DFT results

pristine Mo(110), surface Mo atom (bonded to 10 Mo, and to 2 C and Co of the adsorbate; 0.1 Å below the adsorbate-free surface's top heavy atom; one of 2 alike) beside the adsorbed product of the step CCTBA → CO* + C11H10Co2O5* (CCTBA dissociates at its Co-C bond), at a coverage of 0.89/nm²
functional: PBEsol ΔSCF on r2SCAN+rVV10 geometries
remark: its lab check passed, but had no case like this; the product may have lower forms
Mo 3d5/2 core-level binding energy relative to E_F (calibrated against one experimental peak): 227.66 eV
XPS chemical shift of Mo 3d5/2 from the substrate component: -0.24 eV

hydroxyl-covered monoclinic HfO2(-111) with OH densities of 2.3 nm⁻² (terminal) and 2.3 nm⁻² (bridging), Mo atom (in Cl3HMoO; bonded to O and 3 Cl, and to 2 O of the surface) of the adsorbed product of the step O-MoCl4* + H2O → O-MoCl3(OH)* + HCl (earlier: MoCl5 binds at O-H and loses Cl as HCl), at a coverage of 0.76/nm²
functional: HSE06 ΔSCF on r2SCAN+rVV10 geometries
remark: its lab check passed, but had no case like this; its calibration, in a metal, may not carry over; the product may have lower forms; about the mean of a spin-split line; functionals disagree widely; less sure for a transition metal in a compound
Mo 3d5/2 core ionization energy (relative to the vacuum level of the surface with no adsorbate, calibrated using one experimental peak): 237.73 eV